Calculated properties

compound	case	functional	remark	result
a shorted capacitor of monoclinic (P21/c) Hf0.5Zr0.5O2 (001) between Ti-ended TiN(111) electrodes	8 cation planes thick, ordered alloy, clamped to the polar phase's lattice, twofold axis a along the polar phase's long axis, rock-salt TiN strained to fit the film, abrupt single-domain model	HSE06 band edges on the r2SCAN+rVV10 line-up	this method missed its lab check	electron barrier (mean of both interfaces) 0.91 eV; hole barrier (mean of both interfaces) 4.57 eV
H-covered Ge(110)	reaction SnH4(g) + H* → SnH3* + H2(g) (exchange with a surface group; the two bonds swap partners) at a surface Ge atom, 1.36 nm² cell	r2SCAN+rVV10	other bonds change too; the product isn't quite the equation's	zero-point correction to the reaction energy (from the separated reactants to the separated products) -0.11 eV
gas-phase reaction Ti(tBu)Cl3 → TiCl3 + tBu	-	ωB97M-V//PBE0-D3(BJ)	unsure, as CCSD(T) disagrees	bond dissociation enthalpy at 298 K 178.4 kJ/mol; Gibbs energy of reaction at 298 K and 1 bar 121 kJ/mol; Gibbs energy of reaction at 500 K and 1 bar 82 kJ/mol; Gibbs energy of reaction at 700 K and 1 bar 44 kJ/mol
beta-silicon nitride	Mg in an interstitial position, defect charge +2, conc. 1E20 cm-3, w/o free-carrier scattering, directional avg.	r2SCAN + T-matrix and Boltzmann transport	this method missed its lab check on dopants that give free carriers; the defect's scattering is probably a little low; this method makes the pure crystal's conductivity far too high; rough, as an atom is too loosely held to be harmonic	lattice thermal conductivity at 300 K (with only the defect's force-constant change, as if it had no mass) 160 W/(m K)